DFT results

amorphous InGaZnO4 (cooled at 3 K/ps), Zn atom (bonded to 4 O; 3.61 Å from the defect) at an O vacancy (charge 0; the missing O was bonded to 2 Ga and 1 Zn; nearest metals Ga at 1.4 Å, Zn at 1.4 Å, Ga at 2.1 Å, Zn at 3.5 Å and Zn at 3.6 Å)
functional: r2SCAN meta-GGA
remark: not checked against measurements; a learned potential made the glass; with the core hole its sign may differ
initial-state zinc 1s core-electron binding energy minus its mean value in the film without defects: 0.03 eV
initial-state ΔBE(Zn 1s) vs. the same atom without the defect: 0.03 eV

amorphous multicomponent oxide with In, Ga and Zn cations in a mole ratio of 1:3:6, Zn atom (bonded to 5 O; 3.60 Å from the defect) at an O vacancy holding two H (charge 0; as two H on metals; the missing O was bonded to 1 In, 1 Ga and 2 Zn; nearest metals Ga at 1.8 Å, Zn at 1.8 Å, Zn at 2.5 Å, In at 2.9 Å and Zn at 3.5 Å)
functional: r2SCAN meta-GGA
remark: not checked against measurements; a learned potential made the glass; includes a lasting rearrangement of the glass; with the core hole its sign may differ
initial-state zinc 1s core-electron binding energy minus its mean value in the film without defects: -0.68 eV
initial-state ΔBE(Zn 1s) vs. the same atom without the defect: -0.60 eV

amorphous multicomponent oxide with In, Ga and Zn cations in a mole ratio of 1:1:4, Zn atom (bonded to 4 O; 3.97 Å from the defect) at an O vacancy holding two H (charge +2; as one H on metal and a hydroxyl; the missing O was bonded to 4 Zn; nearest metals Zn at 2.0 Å, Zn at 2.3 Å, Zn at 2.3 Å, Zn at 2.3 Å and Zn at 3.5 Å)
functional: r2SCAN meta-GGA
remark: not checked against measurements; a learned potential made the glass; without the cell's charged background, about 0.2 eV higher per unit of positive charge; with the core hole its sign may differ
initial-state zinc 1s core-electron binding energy minus its mean value in the film without defects: -0.07 eV
initial-state ΔBE(Zn 1s) vs. the same atom without the defect: -0.19 eV

amorphous multicomponent oxide with In, Ga and Zn cations in a mole ratio of 3:1:1, Zn atom (bonded to 4 O; 3.44 Å from the defect) at an O vacancy (charge +2; the missing O was bonded to 2 In and 2 Zn; nearest metals In at 2.0 Å, Zn at 2.3 Å, Zn at 2.3 Å, In at 3.0 Å and Zn at 3.4 Å)
functional: r2SCAN meta-GGA
remark: not checked against measurements; a learned potential made the glass; includes a lasting rearrangement of the glass; without the cell's charged background, about 0.2 eV higher per unit of positive charge; with the core hole its sign may differ
initial-state zinc 1s core-electron binding energy minus its mean value in the film without defects: 0.29 eV
initial-state ΔBE(Zn 1s) vs. the same atom without the defect: 0.12 eV

amorphous Ga-Zn oxide (Ga:Zn = 1:2), Zn atom (bonded to 4 O; 3.83 Å from the defect) at an O vacancy holding one H (charge +1; as H on metal; the missing O was bonded to 4 Zn; nearest metals Zn at 1.8 Å, Zn at 2.0 Å, Zn at 2.5 Å, Zn at 3.0 Å and Ga at 3.0 Å)
functional: r2SCAN meta-GGA
remark: not checked against measurements; a learned potential made the glass; without the cell's charged background, about 0.2 eV higher per unit of positive charge; with the core hole its sign may differ
initial-state zinc 1s core-electron binding energy minus its mean value in the film without defects: -0.56 eV
initial-state ΔBE(Zn 1s) vs. the same atom without the defect: -0.25 eV

non-crystalline Ga-Zn oxide of metal composition Ga:Zn = 1:1, Zn atom (bonded to 3 O; to 4 O without the defect; 2.50 Å from the defect) at an O vacancy (charge 0; the missing O was bonded to 1 Ga and 3 Zn; nearest metals Ga at 1.6 Å, Zn at 1.8 Å, Zn at 2.5 Å, Zn at 2.7 Å and Ga at 3.6 Å)
functional: r2SCAN meta-GGA
remark: not checked against measurements; a learned potential made the glass; with the core hole its sign may differ
initial-state zinc 1s core-electron binding energy minus its mean value in the film without defects: 0.61 eV
initial-state ΔBE(Zn 1s) vs. the same atom without the defect: 0.59 eV

non-crystalline In-Zn oxide of metal composition In:Zn = 1:5, Zn atom (neighbours O at 1.91, 1.96 and 2.00 Å; H at 1.70 Å; nearest metal Zn at 2.84 Å; 1.7 Å from the defect) at an O vacancy holding two H (charge +2; as one H on metal and a hydroxyl; the missing O was bonded to 1 In and 3 Zn; nearest metals Zn at 1.9 Å, Zn at 2.2 Å, In at 2.3 Å, Zn at 2.8 Å and Zn at 3.1 Å)
functional: r2SCAN meta-GGA
remark: not checked against measurements; a learned potential made the glass; without the cell's charged background, about 0.2 eV higher per unit of positive charge; with the core hole its sign may differ
initial-state zinc 1s core-electron binding energy minus its mean value in the film without defects: 0.73 eV
initial-state ΔBE(Zn 1s) vs. the same atom without the defect: 0.69 eV

amorphous multicomponent oxide with In, Ga and Zn cations in a mole ratio of 3:1:2, Zn atom (bonded to 3 O; to 4 O without the defect; 1.93 Å from the defect) at an O vacancy (charge 0; the missing O was bonded to 1 In, 1 Ga and 2 Zn; nearest metals Ga at 1.7 Å, Zn at 1.8 Å, Zn at 1.9 Å, In at 2.6 Å and Ga at 3.3 Å)
functional: r2SCAN meta-GGA
remark: not checked against measurements; a learned potential made the glass; with the core hole its sign may differ
initial-state zinc 1s core-electron binding energy minus its mean value in the film without defects: 0.85 eV
initial-state ΔBE(Zn 1s) vs. the same atom without the defect: 0.81 eV

amorphous In-Zn oxide (In:Zn = 1:3), Zn atom (bonded to 4 O; 2.72 Å from the defect) at an O vacancy (charge 0; the missing O was bonded to 2 In and 2 Zn; nearest metals Zn at 1.6 Å, In at 2.0 Å, Zn at 2.2 Å, In at 2.6 Å and Zn at 2.7 Å)
functional: r2SCAN meta-GGA
remark: not checked against measurements; a learned potential made the glass; it may ionize in a larger cell; with the core hole its sign may differ
initial-state zinc 1s core-electron binding energy minus its mean value in the film without defects: 0.24 eV
initial-state ΔBE(Zn 1s) vs. the same atom without the defect: 0.19 eV

amorphous multicomponent oxide with In, Ga and Zn cations in a mole ratio of 2:1:3, Zn atom (bonded to 5 O; 3.66 Å from the defect) at an O vacancy holding one H (charge -1; as H on metal; the missing O was bonded to 2 In and 2 Zn; nearest metals Zn at 1.9 Å, In at 1.9 Å, Zn at 2.3 Å, In at 2.6 Å and Zn at 3.7 Å)
functional: r2SCAN meta-GGA
remark: not checked against measurements; a learned potential made the glass; it may ionize in a larger cell; metals trap two of the electrons, and in HSE06 such forms are almost never as stable as charge +1; without the cell's charged background, about 0.2 eV higher per unit of positive charge; with the core hole its sign may differ
initial-state zinc 1s core-electron binding energy minus its mean value in the film without defects: -0.05 eV
initial-state ΔBE(Zn 1s) vs. the same atom without the defect: 0.11 eV

amorphous In-Ga-Zn oxide (In:Ga:Zn = 2:2:1), Zn atom (bonded to 4 O; 2.61 Å from the defect) at interstitial H (charge +1; as a hydroxyl; nearest metals Ga at 2.3 Å, Ga at 2.5 Å, Zn at 2.6 Å, In at 2.7 Å and Zn at 3.2 Å)
functional: r2SCAN meta-GGA
remark: not checked against measurements; a learned potential made the glass; without the cell's charged background, about 0.2 eV higher per unit of positive charge; with the core hole its sign may differ
initial-state zinc 1s core-electron binding energy minus its mean value in the film without defects: 0.20 eV
initial-state ΔBE(Zn 1s) vs. the same atom without the defect: 0.24 eV

amorphous Ga-Zn oxide (Ga:Zn = 2:1), Zn atom (bonded to 5 O; 2.91 Å from the defect) at an O vacancy holding two H (charge +2; as one H on metal and a hydroxyl; the missing O was bonded to 3 Ga; nearest metals Ga at 1.6 Å, Ga at 2.0 Å, Ga at 2.3 Å, Zn at 3.1 Å and Ga at 3.2 Å)
functional: r2SCAN meta-GGA
remark: not checked against measurements; a learned potential made the glass; without the cell's charged background, about 0.2 eV higher per unit of positive charge; with the core hole its sign may differ
initial-state zinc 1s core-electron binding energy minus its mean value in the film without defects: -0.12 eV
initial-state ΔBE(Zn 1s) vs. the same atom without the defect: 0.04 eV

amorphous In-Ga-Zn oxide (In:Ga:Zn = 2:3:1), Zn atom (bonded to 4 O; 2.27 Å from the defect) at an O vacancy (charge +2; the missing O was bonded to 1 In, 2 Ga and 1 Zn; nearest metals Ga at 1.9 Å, Ga at 2.2 Å, Zn at 2.3 Å, In at 2.7 Å and Ga at 3.0 Å)
functional: r2SCAN meta-GGA
remark: not checked against measurements; a learned potential made the glass; without the cell's charged background, about 0.2 eV higher per unit of positive charge; with the core hole its sign may differ
initial-state zinc 1s core-electron binding energy minus its mean value in the film without defects: 0.75 eV
initial-state ΔBE(Zn 1s) vs. the same atom without the defect: 0.36 eV

amorphous In-Ga-Zn oxide (In:Ga:Zn = 5:1:3), Zn atom (with a share of the trapped electrons; neighbours O at 1.97, 1.97 and 2.03 Å; nearest metal In at 2.56 Å; 4.59 Å from the defect) at interstitial H (charge -1; as a hydroxyl; nearest metals Zn at 2.7 Å, In at 2.8 Å, In at 2.8 Å, In at 2.8 Å and Zn at 2.9 Å)
functional: r2SCAN meta-GGA
remark: not checked against measurements; a learned potential made the glass; it may ionize in a larger cell; metals trap two of the electrons, and in HSE06 such forms are almost never as stable as charge +1; includes a lasting rearrangement of the glass; without the cell's charged background, about 0.2 eV higher per unit of positive charge; with the core hole its sign may differ
initial-state zinc 1s core-electron binding energy minus its mean value in the film without defects: 0.57 eV
initial-state ΔBE(Zn 1s) vs. the same atom without the defect: 0.74 eV